formula; system; functional; result
gaseous Si(CH2tBu)Cl3⁺; doublet, cation of: trichloro(neopentyl)silane; ωB97X-D3(BJ); zero-point energy 4.207 eV
gaseous Co(MeCp)(CO)⁻; doublet, anion of: carbonyl(methylcyclopentadienyl)cobalt; ωB97X-D3(BJ); zero-point energy 3.207 eV
gaseous ZrHCl3⁻; doublet, anion of: trichlorohydridozirconium; ωB97X-D3(BJ); "zero-point energy 0.226 eV; lowest harmonic wavenumber 70 cm-1; highest harmonic wavenumber 1572 cm-1"
gaseous LuF3⁻; doublet, anion of: lutetium trifluoride; ωB97X-D3(BJ); zero-point energy 0.119 eV
gaseous OtBu⁺; singlet, rearranged, cation of: tert-butoxyl radical; ωB97X-D3(BJ); zero-point energy 3.399 eV
gaseous Zr(SH)3⁻; singlet, rearranged, anion of: tris(sulfanyl)zirconium; ωB97X-D3(BJ); "zero-point energy 0.673 eV; lowest harmonic wavenumber 86 cm-1; highest harmonic wavenumber 2744 cm-1"
gaseous Ru(OH); name: hydroxoruthenium; ωB97X-D3(BJ); zero-point energy 0.322 eV
gaseous MoFCl3⁻; quartet, anion of: trichlorofluoromolybdenum; ωB97X-D3(BJ); "zero-point energy 0.132 eV; lowest harmonic wavenumber 68 cm-1; highest harmonic wavenumber 624 cm-1"